Calculated properties

r2SCAN+D3(BJ) gives monoclinic RhTeCl (space group C2/m) a volume of 23 Å³ per atom.
DFT-r2SCAN gives a neutral copper vacancy defect (14-fold site) in tetragonal CaCu6As2 (space group P4/mmm) (36-atom supercell, referenced to the pure elements) a formation energy of 1.0 eV.
DFT-PBEsol predicts that triclinic Cu3AgZn2Sn2S8 (space group P1) has a calculated band gap of 0.0 eV.
DFT-PBEsol gives hexagonal NdPtIn (space group P-62m) (remark: doubtful) a lattice constant c of 4.043 Å.
DFT-PBEsol predicts that a neutral platinum vacancy defect in triclinic PtInF6 (space group P-1) (32-site supercell) has a density of states within about 0.4 eV of the Fermi level of 0.009 states/eV per atom.
DFT-PBEsol gives ZrNb2Mo (space group P4/mmm) an elastic Debye temperature of 311.8 K.
DFT-HSE06 gives tetragonal GeSi7 (space group P-4m2) a calculated widest gap near the Fermi level of 1.073 eV and a calculated gap between filled and empty levels of 1.073 eV.
DFT-r2SCAN gives tetragonal Pt10CdSbSi2 (space group I4/mmm) a formation energy of -0.5 eV per atom.
HSE12 predicts that a film with its surfaces parallel to the (110) planes of Ba2Zn (approximately 12 Å thick, with Ca on the outermost Ba sites) has a calculated band gap of 0.0 eV.
DFT-PBEsol gives orthorhombic NbNi2 (space group Cmcm) an elastic Debye temperature of 382.8 K.
DFT-r2SCAN predicts that Ni substituting for Sn in Cu3Sn (space group P63/mmc) (1 in 6) (remark: doubtful) has a substitution energy of 0.5 eV.
mBEEF predicts that monoclinic Nb2CoRh (space group C2/m) (remark: doubtful: it includes the strain energy of another functional's geometry) has an energy of mixing from NbRh and NbCo in the Pmma structure of 29.90 meV/atom.